- polar orthorhombic (Pca21) Hf0.5Zr0.5O2 with Al on 6.25% of the cation sites and compensating vacancies on 1.56% of the O sites, (001) film at +1% biaxial strain, one quasi-random Hf15Zr15Al2O63 cell: r²SCAN (remark: not checked against measurements) lattice constant a 5.313 Å, lattice parameter b 5.080 Å, lattice parameter c 5.038 Å
- pair of neutral N and Si atoms in vacuum, lowest electronic state found, classical scattering by the repulsive part of the potential, Si striking N at rest, by laboratory energy: scalar-relativistic r²SCAN (remark: not checked against measurements) nuclear contribution to the stopping cross section at 301 eV 261 eV Å², nuclear contribution to the stopping cross section at 902 eV 392 eV Å², nuclear contribution to the stopping cross section at 3005 eV 547 eV Å²
- missing germanium atom near the interface of pseudomorphic Si0.5Ge0.5 on Si(001), 3.5 Å into the Si0.5Ge0.5 from interface 1, at a site bonded to 2 Ge + 2 Si: HISS (remark: one site in one model; shallow levels aren't counted; a nearby site is lower; a lower state of another sort isn't counted) stable charge state at the VBM of Si0.5Ge0.5 0.00 e, equilibrium charge state with E_F at the conduction band edge of Si0.5Ge0.5 -2 e
- a-Ga-Zn-O (cation ratio Ga:Zn = 1:1), O atom (bonded to 1 Ga and 2 Zn; 3.05 Å from the defect) at an O vacancy holding one H (charge -1; as H on metal; the missing O was bonded to 2 Ga and 2 Zn; nearest metals Ga at 1.3 Å, Zn at 1.8 Å, Zn at 2.1 Å, Zn at 3.2 Å and Zn at 3.4 Å): r²SCAN (remark: not checked against measurements; a learned potential made the glass; metals trap two of the electrons, and in HSE06 such forms are almost never as stable as charge +1; without the cell's charged background, about 0.2 eV higher per unit of positive charge; with the core hole its sign may differ) initial-state contribution to the O 1s binding energy shift from the average over O atoms in the defect-free film -0.49 eV, defect-induced initial-state shift in the O 1s binding energy of the same atom -0.01 eV
- short-circuited Mo(110)/Hf0.5Zr0.5O2(001)/Mo(110) capacitor with a polar Pca2_1 film, 8 cation planes thick, ordered alloy, bcc Mo strained to fit the film, abrupt single-domain model, polarization counted from cubic fluorite, with W in place of all the outermost cations and 1 O added for each outermost cation at its top interface, polarized toward the top interface, planes counted from the interface that the polarization points away from: r²SCAN+rVV10 (remark: not checked against measurements) out-of-plane polar cation–anion displacement in cation layer 8 0.37 Å
- α-Al2O3 (R-3c), In on Al's site, charge +1, spin 1/2, about C1 symmetry, nucleus: Al with 6 O at 1.85 to 1.97 Å, 3.33 Å from the atom with the most spin: PBEsol on HSE06 geometries spin-up minus spin-down electron count in the atom's Voronoi cell 0.000 electrons
- hexagonal gallium mononitride, fluorine at an interstitial site adjacent to fluorine at an interstitial site, charge -1, spin 1/2, about Cs symmetry, nucleus: N with 3 Ga at 1.90 to 1.96 Å, with the most spin: DD-PBE0 on HSE06 geometries ¹⁴N isotropic hyperfine coupling constant 29.5 MHz, axial part b of the ¹⁴N hyperfine interaction (A∥ = a_iso + 2b) 39.3 MHz, C_Q(¹⁴N) 3.88 MHz, spin-up minus spin-down electron count in the atom's Voronoi cell 0.792 electrons
- isolated slab of 6 cation layers cleaved from bulk rutile TiO2 (P42/mnm) along the (101) plane, 2×1 cell, with 2 × (O replaced by NH) on each face per 50 Å² cell: r²SCAN on r²SCAN+rVV10 geometries (remark: not checked against measurements) surface energy γ (mean of both faces, relative to the crystal and free NH3 and H2O at 0 K) 1.56 J m-2, formation energy per NH replacing one O of the pristine slab, using NH3 and producing H2O (negative if favorable) 0.499 eV
- acetic acid adsorbed on bare bixbyite In2O3(111), coverage 0.56 per nm², intact: r²SCAN+rVV10 (remark: at best metastable, as a reacted form is lower in r2SCAN+rVV10) shortest interfacial O-In bond, adsorbate O to substrate In 2.10 Å, shortest interfacial C-O bond, adsorbate C to substrate O 1.49 Å, shortest H···O hydrogen-bond distance in O-H···O, adsorbate as donor 2.18 Å, largest change in C–O bond distance upon adsorption 0.161 Å, largest adsorption-induced change in C-C bond length 0.019 Å, largest change in C–H bond distance upon adsorption 0.006 Å
- first intermediate in the aqueous cleavage of the Si-O bond of Si(OH)3-OH by H2SO4, 3 further explicit waters, etchant at 1 mol/L, its parts already together, associative path; at this point: adduct: ωB97M-V/SMD//B3LYP-D4 Wiberg bond index (WBI) for the Si-O bond to the departing group 0.73, intrinsic atomic orbital (IAO) charge on the Si center 1.88 e, charge of the departing O atom in the intrinsic atomic orbital basis -0.92 e
- 4H-carborundum, substitutional gadolinium on the carbon site, on the 2a site with 4 Si neighbours at a mean 1.89 Å, in the growth that favours it most, with chemical potentials relative to the elements of -1.19 eV for Gd and 0 eV for C: r²SCAN with HSE06 band edges (remark: not converged with the cell's size; an unsure finite-size correction; the guest's 4f shell is frozen; not checked against measurements) ΔE_f(q = +4) with the Fermi energy at the VBM 5.59 eV, ΔE_f(q = +3) with the Fermi energy at the VBM 6.30 eV
- RuO(OH) adsorbed on Ru/Si-terminated CsCl-type RuSi(110): rev-vdW-DF2 (remark: this method missed its lab check) formation energy, ΔE_form, using solid Ru, H2O gas and H2 gas as references 1.16 eV